Computed values

With r²SCAN, we obtain for the (0 1 0) surface plane of Ta₅Rh intermetallic [Cmmm] (t_film = 13.6 Å) a nearest-neighbor distance averaged over all atoms of 2.743 Å, an extent of the slab's atomic coordinates along the surface normal of 11.30 Å and a shortest interatomic distance d_min of 2.673 Å.

With HSE06, we obtain for the (1 0 0) surface plane of scandium indium chromium fluoride ScInCrF₆ [C2] (t_film = 5.8 Å) a nearest-neighbor distance averaged over all atoms of 2.025 Å, an extent of the slab's atomic coordinates along the surface normal of 5.358 Å and a shortest interatomic distance d_min of 1.977 Å.

With r²SCAN, we obtain for the Nb₂Ni₃Si Laves phase(101̄0) surface (t_film = 4.2 Å) a nearest-neighbor distance averaged over all atoms of 2.393 Å, an extent of the slab's atomic coordinates along the surface normal of 2.643 Å and a shortest interatomic distance d_min of 2.323 Å.

Calculations on the (1 1 0) surface plane of MgMnRhPt intermetallic [F4̄3m] (t_film = 6.5 Å) with PBEsol yield a nearest-neighbor distance averaged over all atoms of 2.584 Å, an extent of the slab's atomic coordinates along the surface normal of 4.909 Å and a shortest interatomic distance d_min of 2.526 Å.

Calculations on the (112̄0) surface plane of calcium scandium copper germanide CaScCu₂Ge₂ [P3̄m1] (t_film = 6.3 Å) with r²SCAN yield a nearest-neighbor distance averaged over all atoms of 2.564 Å, an extent of the slab's atomic coordinates along the surface normal of 4.597 Å and a shortest interatomic distance d_min of 2.413 Å.

With HSE06, we obtain for the Fr₂AsOF₅(1 0 0) surface [I4mm] (t_film = 9.5 Å) a nearest-neighbor distance averaged over all atoms of 2.083 Å, an extent of the slab's atomic coordinates along the surface normal of 8.727 Å and a shortest interatomic distance d_min of 1.653 Å.

Calculations on the (1 1 0) surface plane of Ag₆ZnSn₂ intermetallic [Immm] (t_film = 8.5 Å) with r²SCAN yield a nearest-neighbor distance averaged over all atoms of 2.697 Å, an extent of the slab's atomic coordinates along the surface normal of 6.514 Å and a shortest interatomic distance d_min of 2.638 Å.

Calculations on the Cu₂HgGeSSe₃(0 1 0) surface [Cm] (t_film = 4.0 Å) with r²SCAN yield a nearest-neighbor distance averaged over all atoms of 2.290 Å, an extent of the slab's atomic coordinates along the surface normal of 3.962 Å and a shortest interatomic distance d_min of 2.202 Å.

With HSE06, we obtain for the (1 0 0) surface plane of potassium indium bromide K₃InBr₄ [I4/mmm] (t_film = 9.8 Å) a nearest-neighbor distance averaged over all atoms of 3.285 Å, an extent of the slab's atomic coordinates along the surface normal of 6.734 Å and a shortest interatomic distance d_min of 3.244 Å.

Calculations on the (0001) surface plane of Fe₂Ga₃ intermetallic [P3̄m1] (t_film = 9.8 Å) with r²SCAN yield a nearest-neighbor distance averaged over all atoms of 2.430 Å, an extent of the slab's atomic coordinates along the surface normal of 8.917 Å and a shortest interatomic distance d_min of 2.387 Å.

Calculations on the (010) surface of TiCoAl4 [Amm2] (7.8 Å film) with r²SCAN yield a nearest-neighbor distance averaged over all atoms of 2.498 Å, an extent of the slab's atomic coordinates along the surface normal of 6.303 Å and a shortest interatomic distance d_min of 2.328 Å.

With r²SCAN, we obtain for the (1 1 0) surface plane of ZnInSn intermetallic [F4̄3m] (t_film = 9.3 Å) a nearest-neighbor distance averaged over all atoms of 2.828 Å, an extent of the slab's atomic coordinates along the surface normal of 7.219 Å and a shortest interatomic distance d_min of 2.774 Å.

With r²SCAN, we obtain for the (1 0 0) surface plane of tantalum cobalt boride TaCo₂B₄ [Immm] (t_film = 7.6 Å) a nearest-neighbor distance averaged over all atoms of 1.927 Å, an extent of the slab's atomic coordinates along the surface normal of 6.105 Å and a shortest interatomic distance d_min of 1.728 Å.

With PBEsol, we obtain for the (10-10) surface of Rh2Ni [P-3m1] (6.8 Å film) a nearest-neighbor distance averaged over all atoms of 2.488 Å, an extent of the slab's atomic coordinates along the surface normal of 5.832 Å and a shortest interatomic distance d_min of 2.351 Å.

Calculations on the (1 1 0) surface plane of Pt₃Au intermetallic [Pmmm] (t_film = 4.6 Å) with r²SCAN yield a nearest-neighbor distance averaged over all atoms of 2.706 Å, an extent of the slab's atomic coordinates along the surface normal of 2.649 Å and a shortest interatomic distance d_min of 2.648 Å.

Calculations on a freestanding sheet of ordered In₀.₆₂₅Ga₀.₃₇₅Te₀.₅Se₀.₅ [Cm] (1-layer-thick film) with r²SCAN+D3(BJ) yield a nearest-neighbor distance averaged over all atoms of 2.629 Å, a thickness d from the bottommost to the topmost atom of 3.893 Å, a lattice parameter a of 4.089 Å and a b of 21.42 Å.